Formula  Case  Method  Remark  Stable charge state at the a-InGa3Zn2O8 VBM [e]  Equilibrium defect charge in the n-type limit, E_F = E_C of amorphous InGa3Zn2O8 [e]
O vacancy with added N near the amorphous Al2O3/amorphous InGa3Zn2O8 interface  d_int = 5.2 Å (in a-Al2O3, from interface #1)  HSE06  one site in one model; shallow levels aren't counted  3  -1
V_Ga + 3H complex near the amorphous HfO2/amorphous InGa3Zn2O8 interface  d_int = 3.0 Å (in a-InGa3Zn2O8, from interface #1)  r²SCAN  one site in one model; shallow levels aren't counted; includes a wider rearrangement of the stack  3  0.00